Mg₄In₅Ga [P4/mmm], (101) face, 12.8 Å film / HSE06 hybrid DFT / calculated energy gap: 0.0 eV